compound & case & theory & remark & result \\
\hline
bare amorphous Al2O3 & recoil ejection of O from the surface, kick along the outward normal to the O atom, which has 3 O-Al bonds to the surface and lies 0.71 Å below the highest atom, 1.11 nm² cell at 0 K, one trajectory after a recoil of 12.44 eV & r2SCAN molecular dynamics & a learned potential made the glass & site-projected magnetic moment of the O (atomic spheres) at 50.77 fs 1.41 μB; site-projected magnetic moment of the O (atomic spheres) at 64.24 fs 1.46 μB \\
uncovered (1̄11) face of ZrO₂ in the monoclinic phase & recoil ejection of O from the surface, kick 25° from the outward normal at a random open azimuth to the outermost O, which has 2 O-Zr bonds to the surface, 1.33 nm² cell at 0 K, single trajectory after a 13.18 eV recoil & r2SCAN molecular dynamics & - & site-projected magnetic moment of the O (atomic spheres) at 5.11 fs 0.00 μB; site-projected magnetic moment of the O (atomic spheres) at 9.92 fs 0.00 μB; site-projected magnetic moment of the O (atomic spheres) at 16.31 fs 0.72 μB; site-projected magnetic moment of the O (atomic spheres) at 23.44 fs 0.85 μB; site-projected magnetic moment of the O (atomic spheres) at 32.38 fs 0.97 μB; site-projected magnetic moment of the O (atomic spheres) at 44.7 fs 1.11 μB \\
bare (111)-oriented Cu₂O surface & recoil ejection of O from the surface, single trajectory, O bonded to 4 Cu atoms of the slab and 1.14 Å lower than the highest atom, given 7.456 eV of kinetic energy along the outward normal, 1.24 nm² supercell, T = 0 K & r2SCAN molecular dynamics & - & site-projected magnetic moment of the O (atomic spheres) at 65.62 fs 1.40 μB; site-projected magnetic moment of the O (atomic spheres) at 86.62 fs 1.41 μB \\
chlorinated monoclinic HfO₂(1̄11) with 2.3 terminal and 6.9 bridging Cl per nm² & recoil ejection of O from the surface, single trajectory, O bonded to 4 Hf atoms of the slab and 3.14 Å lower than the highest atom, given 13.65 eV of kinetic energy along the outward normal, 1.31 nm² supercell, T = 0 K & r2SCAN molecular dynamics & - & site-projected magnetic moment of the O (atomic spheres) at 4.25 fs 0.00 μB; site-projected magnetic moment of the O (atomic spheres) at 8.78 fs 0.00 μB; site-projected magnetic moment of the O (atomic spheres) at 13.02 fs 0.00 μB; site-projected magnetic moment of the O (atomic spheres) at 19.13 fs 0.25 μB; site-projected magnetic moment of the O (atomic spheres) at 26.32 fs 0.00 μB; site-projected magnetic moment of the O (atomic spheres) at 32.56 fs 0.00 μB \\
clean Al(100) + 6.3 O/nm² & recoil ejection of O from the surface, outermost O atom with 3 O-Al bonds to the surface, 11.14 eV recoil along the outward surface normal, 1.27 nm² cell, 0 K, single trajectory & r2SCAN molecular dynamics & - & site-projected magnetic moment of the O (atomic spheres) at 53.33 fs 1.24 μB; site-projected magnetic moment of the O (atomic spheres) at 66.39 fs 1.30 μB \\